Relaxed structures from a DFT study of interstitial O near the interface of SiO2 on the polar faces of Al0.25Ga0.75N

They can include metastable forms and reference structures, such as a clean host or a free molecule. Learned potentials proposed many of the starting structures, and made any amorphous part.

A periodic cell (Al20Ga59H6N75O74Si33, charge +1, net moment 1 μB), relaxed in HSE06:
267
Lattice="11.4786 0 0 -0.4415 11.4701 0 0.8757 -0.6175 24.9292" pbc="T T T"
N 2.309 8.85 0.436
N 8.498 7.187 0.479
N 4.633 11.081 0.564
N 9.405 4.169 0.677
N 6.246 4.907 0.737
N 3.298 5.735 0.726
N 0.165 6.461 0.704
N 5.433 7.943 0.674
N 1.04 3.41 0.838
N 10.755 9.576 0.821
N 7.791 10.332 0.838
N 1.889 0.44 0.851
N 10.377 1.146 0.914
N 7.23 1.919 0.854
N 4.141 2.714 0.939
Ga 8.034 5.42 1.234
Ga 1.923 7.054 1.239
Ga 10.292 7.73 1.206
Ga 4.11 9.319 1.174
Al 1.051 10.091 1.23
Ga 6.802 0.098 1.322
Ga 3.755 0.863 1.276
Ga 11.155 4.709 1.312
Ga 7.228 8.524 1.287
Al 0.595 1.67 1.433
Ga 9.018 2.402 1.386
Ga 2.792 3.984 1.404
Al 5.032 6.189 1.351
Al 9.493 10.869 1.415
Ga 5.919 3.185 1.48
N 8.038 5.467 3.232
N 10.272 7.741 3.19
N 7.166 8.497 3.245
N 4.132 9.253 3.176
N 1.097 10.018 3.151
N 6.789 0.108 3.277
N 3.736 0.875 3.257
N 0.629 1.669 3.3
N 8.981 2.419 3.332
N 11.169 4.702 3.263
N 5.009 6.234 3.271
N 1.978 7.039 3.268
N 9.453 10.809 3.292
N 5.92 3.224 3.397
N 2.814 4.017 3.358
Ga 1.957 0.356 3.835
Al 3.271 5.766 3.814
Ga 0.142 6.493 3.821
Al 5.431 8.011 3.834
Al 2.402 8.829 3.798
Ga 10.79 9.518 3.832
Ga 10.33 1.136 3.903
Ga 7.221 1.887 3.944
Ga 4.138 2.664 3.909
Ga 1.026 3.453 3.915
Ga 9.39 4.22 3.9
Al 6.328 4.99 3.9
Ga 8.518 7.239 3.879
Ga 7.669 10.29 3.889
Ga 4.591 11.047 3.879
O 3.206 5.798 5.729
N 2.438 8.837 5.693
N 1.948 0.383 5.784
N 10.325 1.121 5.842
N 9.442 4.226 5.849
N 6.31 4.992 5.807
N 0.198 6.457 5.807
N 8.536 7.257 5.839
N 5.41 8.028 5.761
N 10.788 9.518 5.787
N 4.623 11.042 5.844
N 7.2 1.859 5.881
N 4.131 2.673 5.852
N 0.998 3.472 5.854
N 7.632 10.319 5.852
Al 1.918 7.101 6.168
Ga 8.99 2.404 6.439
Al 11.177 4.712 6.437
Al 4.165 9.3 6.411
Ga 1.056 10.082 6.412
Ga 9.442 10.786 6.433
Al 6.785 0.106 6.464
Ga 3.712 0.843 6.452
Ga 0.61 1.631 6.457
Ga 5.913 3.192 6.482
Ga 2.759 3.853 6.466
Ga 8.097 5.474 6.507
Ga 5.108 6.295 6.544
Ga 10.322 7.755 6.455
Ga 7.195 8.528 6.485
N 2.072 7.428 7.973
N 11.13 4.615 8.313
N 4.265 9.303 8.319
N 6.795 0.123 8.358
N 3.692 0.867 8.406
N 0.642 1.61 8.395
N 8.977 2.362 8.355
N 5.881 3.226 8.433
N 2.84 3.824 8.36
N 10.288 7.762 8.403
N 7.13 8.475 8.446
N 1.032 10.209 8.37
N 9.45 10.753 8.367
N 8.042 5.443 8.457
N 5.048 6.228 8.497
Al 4.156 2.614 8.941
Ga 2.454 9.052 8.882
Al 1.953 0.43 9.044
Ga 10.315 1.089 8.965
Ga 7.227 1.903 9.023
Ga 1.016 3.398 9.046
Ga 9.384 4.118 9.024
N 1.857 6.537 8.956
Ga 7.672 10.282 8.995
Ga 4.618 11.077 9.027
Ga 11.367 6.336 9.081
Ga 8.498 7.249 9.112
Ga 10.797 9.541 9.083
Al 6.354 4.939 9.151
Ga 3.428 5.425 9.206
Al 5.415 8.022 9.159
N 4.096 2.719 10.77
N 2.373 8.726 10.755
N 10.305 1.106 10.863
N 9.43 4.089 10.93
Al 1.883 6.93 10.868
N 7.702 10.285 10.908
N 2.002 0.395 10.99
N 7.26 1.908 10.965
N 0.988 3.312 10.978
N 11.559 6.473 10.962
N 8.521 7.24 11.043
N 4.543 11.021 11.008
N 6.323 4.926 11.1
N 3.243 5.656 11.122
N 5.333 8.066 11.132
N 10.84 9.569 11.076
Ga 6.805 0.105 11.52
Ga 3.813 0.997 11.513
Al 0.551 1.531 11.555
Al 9.027 2.353 11.554
Ga 5.828 3.073 11.583
Ga 11.187 4.65 11.589
Al 3.93 9.321 11.636
Ga 1.192 10.04 11.571
Ga 9.443 10.822 11.552
Ga 2.738 3.849 11.72
Ga 8.169 5.402 11.672
Ga 7.209 8.539 11.678
Ga 10.312 7.741 11.8
Ga 4.983 6.206 11.858
O 5.071 1.993 13.033
O 2.66 9.681 13.073
O 11.713 0.911 13.156
O 9.334 2.118 13.237
H 2.736 3.554 13.214
O 6.952 -0.052 13.285
O 11.393 5.057 13.325
H 10.425 7.912 13.319
O 8.713 5.246 13.378
O 7.502 8.92 13.438
O 5.032 6.063 13.673
O 9.081 11.025 13.717
Si 10.308 1.061 13.952
Si 7.489 10.406 14.035
Si 10.079 5.2 14.227
Si 5.2 2.273 14.653
O 3.299 7.698 14.669
Si 2.988 9.266 14.674
O 6.372 3.412 14.789
O 4.349 10.089 14.878
Si 4.152 6.354 14.992
O 3.723 2.698 15.153
O 3.011 5.212 15.214
O 10.091 6.52 15.197
O 10.125 3.967 15.261
O 10.649 1.435 15.48
O 6.894 10.457 15.547
O 5.618 1.017 15.557
O 1.148 3.234 15.696
Si 2.684 3.744 15.819
O 1.857 9.543 15.793
Si 5.352 10.915 15.841
O 7.746 5.566 15.907
Si 11.067 2.927 16.025
Si 7.113 4.057 16.092
Si 8.938 6.643 16.305
O 5.035 6.56 16.372
O 8.626 8.239 16.525
O 10.901 9.637 16.637
O 8.123 2.989 16.761
Si 0.95 9.386 17.146
O 5.921 4.252 17.172
Si 9.459 9.371 17.348
O 4.861 10.56 17.329
O 2.98 3.797 17.381
O 10.619 3.01 17.589
O 8.598 10.721 17.624
Si 5.581 5.743 17.696
O 9.454 6.158 17.759
O 1.071 7.933 17.901
Si 9.063 2.939 18.09
O 1.411 10.532 18.217
O 6.913 6.252 18.518
Si 3.114 4.604 18.748
O 4.381 5.617 18.759
O 9.869 8.895 18.844
Si 5.353 -0.462 18.881
O 8.864 1.563 18.886
Si 8.424 5.752 18.939
Si 8.455 0.015 18.952
O 1.809 5.534 18.957
O 6.881 -0.091 19.147
O 4.475 0.889 19.095
O 8.586 4.142 19.082
Si 1.374 7.059 19.257
Si 1.664 -0.387 19.743
O 3.351 3.417 19.804
O 4.428 9.732 19.774
O 2.095 1.153 19.966
O 2.607 7.789 20.001
Si 3.571 1.844 20.059
Si 9.939 9.831 20.173
O 11.168 10.867 20.166
O 8.904 6.474 20.298
O 11.575 6.891 20.262
O 8.634 10.758 20.261
Si 3.253 9.095 20.691
O 2.11 10.232 20.789
Si 10.186 7.123 21.042
O 10.037 8.713 21.316
O 4.342 1.897 21.477
O 5.804 -0.233 22.072
O 3.637 8.667 22.22
Si 5.255 1.179 22.569
O 10.113 6.471 22.562
O 5.358 4.208 23.237
O 6.148 8.649 23.158
O 11.492 4.288 23.291
O 1.56 7.329 23.251
O 10.207 1.93 23.381
O 6.443 1.96 23.355
O 8.791 4.123 23.385
O 2.763 4.718 23.358
O 7.405 6.263 23.385
O 1.556 0.891 23.496
O 4.686 6.627 23.544
Si 2.709 8.392 23.532
Ga 6.038 10.392 23.495
O 8.221 -0.552 23.574
O 8.729 8.335 23.572
O 10.35 10.352 23.627
O 4.143 0.671 23.72
Ga 7.029 3.731 23.701
Ga 1.198 5.588 23.663
Si 8.962 6.75 23.663
O 2.026 9.876 23.687
Si 10.217 3.474 23.787
Si 4.214 5.096 23.844
Si 6.163 7.247 23.823
Ga 11.288 0.6 23.854
Si 2.732 -0.035 24.02
Si 8.876 9.861 23.995
H 1.948 2.775 24.743
H 11.564 9.057 24.732
H 8.07 1.274 24.759
H 5.113 2.139 24.855

A periodic cell (Al20Ga59H6N75O74Si33), relaxed in HSE06:
267
Lattice="11.4786 0 0 -0.4415 11.4701 0 0.8757 -0.6175 24.9292" pbc="T T T"
N 2.265 8.837 0.39
N 8.513 7.16 0.464
N 4.635 11.102 0.526
N 9.405 4.149 0.686
N 6.254 4.865 0.714
N 3.283 5.704 0.688
N 0.17 6.439 0.702
N 5.426 7.926 0.684
N 10.75 9.561 0.849
N 7.79 10.338 0.817
N 1.885 0.405 0.863
N 10.374 1.128 0.935
N 7.23 1.893 0.871
N 4.133 2.697 0.949
N 1.035 3.387 0.858
Ga 4.049 9.348 1.075
Ga 8.032 5.398 1.244
Ga 10.306 7.705 1.233
Ga 7.267 8.518 1.232
Ga 6.789 0.075 1.347
Ga 3.748 0.85 1.308
Ga 11.157 4.695 1.34
Al 5.016 6.123 1.305
Ga 1.929 7.032 1.254
Al 1.046 10.061 1.287
Ga 9.014 2.387 1.412
Ga 2.786 3.971 1.429
Al 9.485 10.854 1.443
Al 0.595 1.647 1.462
Ga 5.912 3.157 1.497
N 4.028 9.298 3.014
N 8.035 5.444 3.237
N 5.011 6.191 3.199
N 1.986 7.017 3.248
N 10.278 7.713 3.213
N 7.185 8.476 3.176
N 1.088 9.982 3.203
N 6.765 0.07 3.299
N 3.724 0.861 3.282
N 0.625 1.641 3.325
N 11.171 4.69 3.287
N 9.431 10.787 3.315
N 8.971 2.4 3.354
N 5.912 3.199 3.409
N 2.811 4.005 3.363
Al 5.378 8.025 3.417
Ga 1.95 0.325 3.879
Ga 10.321 1.117 3.929
Ga 4.122 2.655 3.948
Ga 1.033 3.437 3.945
Ga 9.393 4.206 3.927
Al 6.32 4.974 3.913
Al 3.281 5.76 3.906
Ga 0.176 6.481 3.875
Ga 8.51 7.217 3.884
Al 2.399 8.77 3.866
Ga 10.777 9.497 3.866
Ga 7.644 10.25 3.913
Ga 4.557 10.999 3.906
Ga 7.206 1.858 3.968
O 4.99 8.418 5.063
N 1.935 0.339 5.826
N 6.335 4.94 5.816
N 3.258 5.757 5.817
N 8.552 7.232 5.845
N 2.386 8.749 5.819
N 10.768 9.509 5.815
N 10.318 1.107 5.865
N 7.197 1.814 5.904
N 4.114 2.65 5.889
N 0.997 3.441 5.877
N 9.445 4.208 5.875
N 0.207 6.443 5.85
N 7.618 10.281 5.877
N 4.584 11.017 5.89
N 5.508 7.93 6.311
Al 1.945 6.988 6.428
Al 6.756 0.066 6.49
Ga 3.695 0.843 6.486
Ga 0.616 1.619 6.471
Ga 8.982 2.39 6.458
Ga 5.905 3.156 6.492
Ga 2.778 3.956 6.459
Al 11.188 4.693 6.455
Ga 8.084 5.455 6.524
Ga 10.33 7.732 6.461
Al 4.121 9.269 6.497
Ga 1.049 10.03 6.461
Ga 9.43 10.78 6.45
Ga 5.011 6.114 6.617
Ga 7.302 8.506 6.612
N 11.184 4.665 8.34
N 1.939 6.959 8.335
N 6.758 0.097 8.39
N 3.666 0.893 8.444
N 0.646 1.576 8.415
N 8.976 2.38 8.378
N 5.869 3.218 8.45
N 2.808 3.92 8.397
N 10.283 7.763 8.413
N 4.146 9.261 8.429
N 1.054 10.095 8.43
N 9.432 10.765 8.389
N 8.035 5.44 8.482
N 5.059 6.206 8.585
N 7.172 8.478 8.552
Al 4.115 2.678 8.95
Ga 0.128 6.459 8.944
Ga 2.365 8.762 8.943
Al 1.951 0.368 9.049
Ga 10.309 1.098 8.975
Ga 7.209 1.899 9.029
Ga 1.031 3.386 9.037
Ga 9.418 4.159 9.021
Ga 7.661 10.292 9.042
Ga 3.263 5.675 9.075
Ga 10.77 9.535 9.081
Ga 4.552 11.052 9.051
Al 6.331 4.931 9.18
Ga 8.535 7.222 9.152
Al 5.416 8.011 9.161
N 4.087 2.727 10.788
N 10.299 1.113 10.878
N 9.433 4.1 10.933
N 0.152 6.481 10.867
N 2.345 8.68 10.878
N 1.987 0.385 11.001
N 7.256 1.911 10.979
N 0.989 3.305 10.982
N 7.694 10.299 10.952
N 4.53 11.029 11.039
N 6.321 4.921 11.132
N 3.19 5.717 11.054
N 8.545 7.232 11.086
N 10.82 9.578 11.083
Al 1.865 6.948 11.21
N 5.341 8.078 11.161
Ga 6.79 0.117 11.544
Ga 3.793 0.999 11.497
Ga 11.195 4.667 11.523
Al 0.545 1.536 11.556
Al 9.024 2.364 11.554
Ga 5.822 3.074 11.594
Ga 1.168 10.05 11.573
Ga 9.434 10.833 11.557
Ga 2.74 3.881 11.666
Ga 8.165 5.395 11.689
Ga 7.217 8.54 11.697
Al 3.938 9.333 11.664
Ga 4.973 6.216 11.813
Ga 10.341 7.736 11.757
O 5.082 1.993 13.045
O 2.694 9.732 13.118
O 11.713 0.941 13.171
O 9.322 2.132 13.245
H 2.778 3.736 13.187
O 6.942 -0.06 13.312
O 11.385 5.142 13.26
H 10.592 7.856 13.27
O 8.7 5.227 13.398
O 7.528 8.921 13.464
O 4.975 6.058 13.641
O 9.086 11.041 13.737
Si 10.302 1.08 13.955
Si 7.502 10.412 14.048
Si 10.091 5.229 14.199
Si 5.212 2.272 14.654
O 3.264 7.697 14.669
Si 3.007 9.279 14.693
O 6.383 3.414 14.792
O 4.392 10.044 14.936
Si 4.133 6.356 14.978
O 3.738 2.708 15.153
O 10.183 4.001 15.238
O 2.995 5.22 15.239
O 10.09 6.547 15.176
O 10.638 1.454 15.488
O 5.617 1.016 15.57
O 6.925 10.475 15.57
O 1.167 3.218 15.699
Si 2.696 3.741 15.824
O 1.872 9.564 15.809
O 7.749 5.585 15.902
Si 5.381 10.918 15.864
Si 11.081 2.941 16.019
Si 7.126 4.071 16.081
O 5.038 6.563 16.348
Si 8.945 6.661 16.291
O 8.634 8.256 16.529
O 10.907 9.655 16.64
O 8.148 3.011 16.745
O 5.936 4.261 17.167
Si 0.956 9.4 17.15
O 2.991 3.786 17.389
Si 9.465 9.388 17.352
O 4.903 10.574 17.36
O 10.632 3.04 17.584
O 8.603 10.735 17.638
Si 5.588 5.756 17.677
O 9.463 6.168 17.743
O 1.073 7.942 17.894
Si 9.077 2.96 18.082
O 1.416 10.545 18.221
O 6.918 6.273 18.5
Si 3.127 4.61 18.747
O 4.389 5.628 18.742
O 9.879 8.912 18.847
Si 5.375 -0.454 18.911
O 8.882 1.583 18.878
O 1.822 5.543 18.948
Si 8.428 5.77 18.923
Si 8.47 0.035 18.965
O 4.483 0.89 19.113
O 8.588 4.16 19.071
O 6.899 -0.062 19.185
Si 1.38 7.067 19.25
Si 1.677 -0.374 19.747
O 3.371 3.43 19.809
O 4.451 9.728 19.79
O 2.097 1.171 19.961
O 2.61 7.806 19.987
Si 3.577 1.854 20.07
O 11.577 6.893 20.245
Si 9.954 9.841 20.18
O 11.185 10.873 20.176
O 8.905 6.497 20.277
O 8.657 10.778 20.27
Si 3.263 9.098 20.699
O 2.136 10.251 20.783
Si 10.191 7.126 21.034
O 10.048 8.715 21.314
O 4.335 1.9 21.49
O 5.783 -0.246 22.065
O 3.615 8.646 22.226
O 10.111 6.454 22.538
Si 5.239 1.162 22.58
O 5.36 4.179 23.219
O 1.508 7.325 23.225
O 6.147 8.648 23.184
O 11.484 4.279 23.293
O 2.761 4.731 23.3
O 6.443 1.927 23.355
O 10.209 1.915 23.386
O 8.791 4.1 23.372
O 7.416 6.26 23.381
O 8.245 -0.564 23.517
O 1.554 0.905 23.527
O 4.708 6.599 23.524
Si 2.649 8.394 23.523
Ga 6.056 10.403 23.489
O 8.753 8.323 23.574
O 1.985 9.887 23.64
O 10.369 10.345 23.616
O 4.126 0.66 23.722
Ga 7.03 3.695 23.701
Ga 1.195 5.577 23.67
Si 8.975 6.733 23.655
Si 10.216 3.458 23.797
Si 4.211 5.074 23.815
Si 6.168 7.233 23.827
Ga 11.289 0.592 23.883
Si 2.718 -0.047 24.034
Si 8.893 9.859 23.979
H 8.073 1.247 24.776
H 1.935 2.741 24.764
H 11.569 9.047 24.76
H 5.097 2.115 24.866

A periodic cell (Al20Ga59H6N75O74Si33, charge -1, net moment 1 μB), relaxed in HSE06:
267
Lattice="11.4786 0 0 -0.4415 11.4701 0 0.8757 -0.6175 24.9292" pbc="T T T"
N 2.256 8.895 0.339
N 0.023 6.435 0.547
N 8.43 7.192 0.484
N 9.364 4.155 0.639
N 4.586 11.067 0.593
N 6.201 4.885 0.735
N 3.234 5.74 0.714
N 5.371 7.919 0.684
N 10.729 9.573 0.848
N 7.744 10.313 0.847
N 1.84 0.405 0.856
N 10.342 1.143 0.939
N 7.19 1.9 0.876
N 1.02 3.405 0.861
N 4.091 2.706 0.976
Ga 1.796 7.071 1.029
Ga 7.997 5.407 1.229
Ga 10.235 7.724 1.218
Ga 4.036 9.295 1.197
Ga 3.7 0.849 1.318
Ga 11.119 4.711 1.286
Ga 7.157 8.508 1.322
Al 1.022 10.056 1.335
Ga 6.755 0.081 1.359
Ga 8.979 2.402 1.399
Al 4.976 6.162 1.385
Al 9.452 10.859 1.437
Al 0.568 1.664 1.465
Ga 5.876 3.166 1.508
Ga 2.76 4.006 1.465
N 1.311 7.504 2.784
N 11.153 4.709 3.239
N 8.042 5.438 3.218
N 10.107 7.775 3.186
N 4.041 9.223 3.188
N 1.048 10.099 3.242
N 6.734 0.085 3.304
N 3.7 0.852 3.289
N 0.6 1.694 3.327
N 8.949 2.415 3.342
N 5.069 6.156 3.279
N 7.061 8.489 3.263
N 9.392 10.816 3.307
N 5.899 3.19 3.42
N 2.82 3.995 3.399
Ga 0.022 6.533 3.804
Ga 10.744 9.523 3.843
Ga 1.913 0.376 3.904
Ga 10.302 1.137 3.914
Ga 9.395 4.213 3.909
Al 6.371 4.944 3.922
Ga 8.416 7.234 3.887
Al 5.325 7.961 3.875
Al 2.301 8.736 3.88
Ga 7.614 10.266 3.906
Ga 4.529 10.992 3.906
Ga 7.196 1.859 3.968
Ga 4.122 2.615 3.965
Ga 1.019 3.48 3.952
Al 3.503 5.564 4.149
O 2.619 7.008 4.334
N 6.376 4.938 5.823
N 0.185 6.457 5.777
N 8.502 7.238 5.841
N 5.381 7.993 5.796
N 10.745 9.521 5.8
N 1.915 0.38 5.851
N 10.3 1.113 5.852
N 7.195 1.828 5.905
N 4.135 2.585 5.904
N 1.002 3.45 5.884
N 9.464 4.21 5.858
N 2.373 8.868 5.884
N 7.597 10.296 5.864
N 4.6 10.994 5.878
N 3.393 5.544 6.038
Al 2.039 6.962 6.179
Ga 8.979 2.402 6.447
Al 11.203 4.716 6.432
Ga 10.307 7.735 6.415
Ga 9.401 10.779 6.419
Al 6.754 0.079 6.473
Ga 3.697 0.8 6.485
Ga 0.585 1.641 6.463
Ga 5.9 3.169 6.498
Ga 2.795 3.842 6.547
Ga 8.108 5.45 6.514
Ga 7.149 8.495 6.485
Al 4.12 9.254 6.453
Ga 1.02 10.063 6.457
Ga 5.09 6.205 6.584
N 1.946 6.937 8.241
N 11.185 4.661 8.323
N 6.747 0.099 8.373
N 0.62 1.58 8.409
N 8.969 2.384 8.371
N 10.267 7.746 8.367
N 4.185 9.212 8.371
N 1.03 10.088 8.438
N 9.407 10.768 8.36
N 3.666 0.86 8.452
N 5.859 3.213 8.46
N 2.8 3.858 8.469
N 8.039 5.424 8.47
N 7.13 8.467 8.456
N 5.093 6.227 8.557
Ga 2.37 8.726 8.837
Ga 0.149 6.465 8.877
Al 1.924 0.366 8.996
Ga 10.289 1.092 8.956
Ga 7.206 1.895 9.02
Al 4.124 2.647 8.978
Ga 1.013 3.381 9.048
Ga 9.424 4.161 9.013
Ga 3.27 5.671 8.983
Ga 10.727 9.516 9.011
Ga 7.638 10.27 8.984
Ga 4.559 11.008 9.016
Ga 8.512 7.221 9.084
Al 6.334 4.928 9.167
Al 5.426 7.994 9.165
N 4.094 2.681 10.823
N 0.157 6.48 10.817
N 2.348 8.683 10.816
N 1.944 0.367 10.95
N 10.288 1.103 10.864
N 9.437 4.095 10.931
N 7.67 10.278 10.904
N 7.26 1.892 10.966
N 0.985 3.299 10.992
N 3.205 5.708 11.007
N 8.528 7.22 11.03
N 10.759 9.551 11.009
N 4.522 10.991 11.009
N 6.324 4.905 11.125
Al 1.876 6.941 11.137
N 5.348 8.061 11.143
Ga 1.094 10.016 11.342
Ga 3.749 0.928 11.383
Ga 6.777 0.1 11.519
Al 0.53 1.536 11.536
Al 9.02 2.357 11.542
Ga 11.201 4.678 11.508
Ga 9.403 10.822 11.51
Ga 5.837 3.058 11.617
Ga 2.749 3.879 11.653
Ga 8.168 5.394 11.678
Ga 10.325 7.713 11.699
Ga 7.218 8.524 11.672
Al 3.939 9.294 11.675
Ga 4.973 6.203 11.793
O 5.218 2.064 13.101
O 11.726 0.967 13.157
O 9.319 2.137 13.237
H 2.808 3.774 13.18
O 11.407 5.181 13.236
H 10.557 7.846 13.214
O 2.89 9.557 13.156
O 6.936 -0.121 13.283
O 8.729 5.273 13.394
O 7.579 8.899 13.434
O 4.999 6.109 13.629
O 9.103 11.046 13.692
Si 10.313 1.088 13.932
Si 7.534 10.39 14.015
Si 10.124 5.256 14.191
Si 5.315 2.304 14.697
Si 3.11 9.253 14.757
O 6.447 3.476 14.88
O 3.382 7.69 14.929
Si 4.233 6.327 15.026
O 4.426 10.109 15.055
O 3.821 2.675 15.208
O 10.249 4.013 15.217
O 3.092 5.185 15.245
O 10.14 6.559 15.194
O 10.664 1.463 15.465
O 5.769 1.056 15.607
O 7.009 10.467 15.551
O 1.237 3.199 15.678
Si 2.767 3.718 15.837
O 1.884 9.568 15.786
Si 5.49 10.955 15.907
Si 11.144 2.942 15.991
O 7.846 5.562 15.982
Si 7.222 4.053 16.173
Si 9.022 6.665 16.336
O 5.19 6.455 16.368
O 8.676 8.253 16.569
O 10.922 9.682 16.67
O 8.259 2.976 16.784
Si 0.987 9.42 17.139
O 6.075 4.204 17.312
O 3.029 3.798 17.409
Si 9.489 9.398 17.394
O 5.094 10.629 17.427
O 10.739 3.042 17.569
Si 5.695 5.714 17.744
O 8.601 10.727 17.702
O 9.565 6.196 17.788
O 1.09 7.973 17.917
Si 9.201 2.951 18.111
O 1.464 10.578 18.189
O 7.013 6.261 18.567
Si 3.18 4.632 18.759
O 4.458 5.632 18.768
O 9.031 1.582 18.928
O 9.914 8.914 18.883
Si 5.471 -0.396 18.971
Si 8.538 0.058 19.042
O 1.886 5.582 18.951
Si 8.535 5.772 18.965
O 4.532 0.922 19.127
O 8.721 4.162 19.091
O 6.969 0.049 19.316
Si 1.432 7.101 19.267
Si 1.727 -0.341 19.713
O 3.414 3.46 19.831
O 4.534 9.765 19.81
O 2.127 1.21 19.92
O 2.673 7.854 19.968
Si 3.608 1.879 20.076
Si 10.022 9.844 20.212
O 11.241 10.887 20.155
O 8.996 6.495 20.325
O 11.655 6.894 20.3
O 8.723 10.776 20.333
Si 3.323 9.144 20.695
O 2.202 10.303 20.744
Si 10.268 7.136 21.095
O 10.154 8.729 21.349
O 4.335 1.9 21.509
O 5.744 -0.257 22.121
O 3.637 8.692 22.222
Si 5.218 1.164 22.618
O 10.134 6.486 22.609
O 5.297 4.15 23.248
O 11.432 4.223 23.169
O 1.538 7.336 23.172
O 6.127 8.636 23.18
O 8.734 4.087 23.344
O 2.707 4.744 23.325
O 6.423 1.93 23.383
O 10.143 1.892 23.368
O 7.388 6.268 23.383
O 1.513 0.928 23.53
O 4.679 6.585 23.506
Si 2.64 8.443 23.498
O 8.716 8.35 23.532
O 8.171 -0.561 23.583
Ga 1.093 5.579 23.559
O 1.941 9.923 23.568
Ga 5.987 10.371 23.552
O 10.306 10.361 23.649
O 4.085 0.688 23.747
Si 10.164 3.445 23.747
Ga 6.981 3.709 23.729
Si 8.935 6.771 23.68
Si 4.165 5.074 23.833
Si 6.127 7.227 23.839
Ga 11.251 0.604 23.893
Si 2.674 -0.033 24.034
Si 8.833 9.862 24.013
H 8.026 1.251 24.782
H 1.954 2.757 24.768
H 11.571 9.069 24.759
H 5.043 2.134 24.893
